DFT results

We ran MACE-MPA-0 (machine-learned potential) on a Li(i)^× center in ordered PtS0.25Se1.75 (P3m1, No. 156) (36-site supercell, all Δμ = 0 relative to the elemental phases) (remark: doubtful: it includes the strain energy of another functional's geometry) and found that its formation energy is -1.02 eV. When a neutral O vacancy (site 2 of 3) in BaCaHf2O6 (Imm2) (30-atom cell, from the pure elements) is calculated with MACE-MPA-0+D3(BJ) (machine-learned potential), the formation energy is 6.71 eV. We ran rVV10 on a neutral Br vacancy in CoTeBr (Pmmn) (24-atom cell, from the pure elements) and found that its formation energy is 2.19 eV. We ran PBEsol on a V(Cd)^× center (next to 2 S and 2 Se) in ordered CdS0.25Se0.75 (Pmm2, No. 25) (32-site supercell, all Δμ = 0 relative to the elemental phases) and found that its formation energy is 3.53 eV. When a neutral Mo-on-Nb antisite in TiNbMo6 (P4/mmm) (32-atom cell, from the pure elements) is calculated with PBEsol, the formation energy is 0.09 eV. When a Rh(Lu)^× center (8-fold site) in Lu-Rh compound Lu5Rh3 (P63/mcm, No. 193) (in the rhodium-rich limit, using a cell of 32 atoms) is calculated with HSE06 (remark: doubtful: it includes the strain energy of another functional's geometry), the formation energy is -1.89 eV. When a V(O)^× center (next to 3 Mg and 1 Pd) in magnesium palladium oxide Mg2PdO4 (Imma, No. 74) (56-site supercell, all Δμ = 0 relative to the elemental phases) is calculated with HSE06 (remark: doubtful: it includes the strain energy of another functional's geometry), the formation energy is 3.08 eV. When a V(Te)^× center (site 3 of 4) in cadmium zinc telluride CdZn5Te6 (R3, No. 146) (24-site supercell, all Δμ = 0 relative to the elemental phases) is calculated with HSE06, the formation energy is 3.33 eV. When a neutral Ta-on-Ga antisite in TaPt6Ga (P4/mmm) (32-atom cell, from the pure elements) is calculated with r2SCAN+SOC (remark: doubtful: it includes the strain energy of another functional's geometry), the formation energy is -0.03 eV. When a V(Se)^× center (next to 4 Pb and 2 Sn) in Pb2SnSeTe2 (P1, No. 1) (24-site supercell, all Δμ = 0 relative to the elemental phases) is calculated with r2SCAN (remark: doubtful: it includes the strain energy of another functional's geometry), the formation energy is 2.37 eV. We ran PBEsol on a V(Ca)^× center (8-fold site) in Ca-Mg-Ag compound Ca3MgAg2 (P4/mmm, No. 123) (24-site supercell, all Δμ = 0 relative to the elemental phases) and found that its formation energy is 1.40 eV. When a V(Al)^× center in Zr-Pt-Cu-Al compound ZrPtCuAl (F-43m, No. 216) (32-site supercell, all Δμ = 0 relative to the elemental phases) is calculated with PET-OMat-S (machine-learned potential), the formation energy is 1.30 eV. When a V(Ti)^× center in lead titanium oxide PbTi2O5 (Pmmn, No. 59) (32-site supercell, all Δμ = 0 relative to the elemental phases) is calculated with PBEsol, the formation energy is 12.34 eV. When a neutral Rh-on-Pd antisite in RhPdCuAl (F-43m) (32-atom cell, from the pure elements) is calculated with r2SCAN+SOC, the formation energy is 0.29 eV. When a neutral Ti vacancy (site 3 of 5) in Ti12InSn3 (Pmmm) (32-atom cell, from the pure elements) is calculated with HSE06 (remark: doubtful: it includes the strain energy of another functional's geometry), the formation energy is 1.61 eV. When a neutral Ca vacancy (3-fold site) in Ca5Bi3 (P63/mcm) (32-atom cell, Ca-rich) is calculated with SevenNet-l3i5 (machine-learned potential), the formation energy is 1.28 eV. When a neutral O vacancy (site 1 of 2) in CaHfV2O8 (I-4m2) (36-atom cell, from the pure elements) is calculated with PBEsol (remark: doubtful: the cell isn't fully relaxed), the formation energy is 5.67 eV. We ran rMS-RPBEl on a V(Te)^× center in Hf4S2Se5Te (Pm, No. 6) (48-site supercell, all Δμ = 0 relative to the elemental phases) (remark: doubtful: it includes the strain energy of another functional's geometry) and found that its formation energy is 1.95 eV. We ran PBEsol on a V(O)^× center (5-fold site) in calcium ruthenium oxide Ca6RuO8 (I4/mmm, No. 139) (30-site supercell, all Δμ = 0 relative to the elemental phases) and found that its formation energy is 4.79 eV. When a Te(Zn)^× center (site 4 of 6) in Zn6S4SeTe (Cm, No. 8) (36-site supercell, all Δμ = 0 relative to the elemental phases) is calculated with LDA (remark: doubtful: it includes the strain energy of another functional's geometry), the formation energy is 3.55 eV. We ran r2SCAN+rVV10 on a V(Hf)^× center (18-fold site) in hafnium cobalt silicide Hf2Co12Si7 (P-6, No. 174) (42-site supercell, all Δμ = 0 relative to the elemental phases) (remark: doubtful: it includes the strain energy of another functional's geometry) and found that its formation energy is 4.32 eV. We ran r2SCAN on a V(Ga)^× center in AgGaGeSe4 (I-4, No. 82) (56-site supercell, all Δμ = 0 relative to the elemental phases) and found that its formation energy is 3.62 eV. We ran r2SCAN+D3(BJ)-ATM on a C(i)^× center in Ti2CSi (P63/mmc, No. 194) (32-site supercell, all Δμ = 0 relative to the elemental phases) and found that its formation energy is 0.65 eV. We ran r2SCAN+rVV10 on a V(Al)^× center (7-fold site) in Sr-Zn-Al compound Sr3Zn2Al7 (C2/m, No. 12) (36-site supercell, all Δμ = 0 relative to the elemental phases) (remark: doubtful: it includes the strain energy of another functional's geometry) and found that its formation energy is 1.38 eV. When a V(Nb)^× center in niobium molybdenum nitride NbMoN2 (P-6m2, No. 187) (36-site supercell, all Δμ = 0 relative to the elemental phases) is calculated with WC (remark: doubtful: it includes the strain energy of another functional's geometry), the formation energy is 1.47 eV. We ran MACE-MPA-0 (machine-learned potential) on a V(Ta)^× center in hafnium zirconium tantalum telluride HfZrTa2Te8 (P-3m1, No. 164) (36-site supercell, all Δμ = 0 relative to the elemental phases) (remark: doubtful: it includes the strain energy of another functional's geometry) and found that its formation energy is 1.56 eV. When a neutral Ca vacancy (16-fold site) in Ca3PtZn8 (R-3m) (48-atom cell, from the pure elements) is calculated with r2SCAN (remark: doubtful), the formation energy is 1.81 eV. We ran PBEsol on a Ta(Ni)^× center in Ta-Ni compound Ta3Ni2 (I4/mmm, No. 139) (in the tantalum-rich limit, using a cell of 25 atoms) and found that its formation energy is 1.03 eV. We ran r2SCAN on a Tc(Tl)^× center in thallium technetium chloride Tl2TcCl6 (Fm-3m, No. 225) (36-site supercell, all Δμ = 0 relative to the elemental phases) (remark: doubtful: the cell's symmetry or starting geometry may have kept it from a lower structure) and found that its formation energy is 7.08 eV. When a V(Sb)^× center (site 2 of 2) in Ga7As5Sb2 (Cm, No. 8) (42-site supercell, all Δμ = 0 relative to the elemental phases) is calculated with vdW-DF (remark: doubtful: it includes the strain energy of another functional's geometry), the formation energy is 0.81 eV. We ran PBEsol on a neutral Al vacancy in HfTiInAl (P4mm) (32-atom cell, from the pure elements) and found that its formation energy is 3.12 eV. We ran PET-MAD-S 1.6 (machine-learned potential) on a V(Te)^× center (site 2 of 3) in Pt5S4Se3Te3 (P3m1, No. 156) (45-site supercell, all Δμ = 0 relative to the elemental phases) (remark: doubtful: it includes the strain energy of another functional's geometry) and found that its formation energy is 1.63 eV.